Calculated properties

With DFT-PBEsol, we obtain for trigonal Hg2MgSeTe2 (P3m1, no. 156) (on the lattice of Hg2CdSeTe2) a shear modulus (Hill average) of 13.45 GPa, a Young's modulus (Hill average) of 36.13 GPa, an elastic constant C11 of 62.22 GPa, an elastic constant C12 of 31.35 GPa, an elastic constant C13 of 24.18 GPa and an elastic constant C33 of 61.45 GPa.
With PBEsol+DMFT, we obtain for L10 iron platinum (+4.5% shear strain between [110] and [001]) a largest lasting moment of a d shell in the paramagnet of 2.661 μB and a largest instantaneous moment of a d shell of 2.866 μB.
Calculations on triclinic arsenic trisulfide (As2S3) (P-1, no. 2) (+1.5% uniaxial strain along [010]) with rev-vdW-DF2 yield a mean electron effective mass of 0.67 electron masses.
Calculations on triclinic C4H5BrClN3 (P-1, no. 2) (at 1.5 GPa) with r²SCAN+D3(BJ) yield a lattice constant a of 5.766 Å, a lattice constant b of 6.903 Å, a lattice constant c of 8.075 Å, a density of 2.304 g/cm³, a mean distance to the nearest neighbour of 1.238 Å and a shortest distance from Br to its first shell of neighbours of 1.879 Å.